Calculated properties

Task: estimate the transition-state theory with Eckart tunneling on PW6B95-D3(BJ)//ωB97X-D3(BJ) result for the gas-phase reaction Ru(C2H5)Cp(CO)2 + cyclo[NHSiH2NHSiH2] → Ru(cyclo[NSiH2NHSiH2])Cp(CO)2 + C2H6 (second reactant: a molecular model of a silazane ring of two Si; surface modeled: silicon nitride) (remark: not checked against measurements; a structure keeps a stray imaginary mode).
Answer: log10 of the rate constant in cm³ molecule⁻¹ s⁻¹ (100 °C, high-pressure limit) -45.2, log10 of the rate constant in cm³ molecule⁻¹ s⁻¹ (200 °C, high-pressure limit) -38.9, log10 of the rate constant in cm³ molecule⁻¹ s⁻¹ (300 °C, high-pressure limit) -34.8 and log10 of the rate constant in cm³ molecule⁻¹ s⁻¹ (400 °C, high-pressure limit) -31.8

Q: What does transition-state theory with Eckart tunneling on PW6B95-D3(BJ)//ωB97X-D3(BJ) give for the homogeneous gas reaction in which PtCl2(CO)2 oxidatively adds CH4 to afford PtH(CH3)Cl2(CO)2 (remark: the same calculation in ωB97M-V missed its lab check on rates; may be far slower at low pressure)?
A: The log10 of the rate constant in cm³ molecule⁻¹ s⁻¹ (100 °C, high-pressure limit) is -44.3, the log10 of the rate constant in cm³ molecule⁻¹ s⁻¹ (200 °C, high-pressure limit) is -37.5, the log10 of the rate constant in cm³ molecule⁻¹ s⁻¹ (300 °C, high-pressure limit) is -33.1 and the log10 of the rate constant in cm³ molecule⁻¹ s⁻¹ (400 °C, high-pressure limit) is -29.9.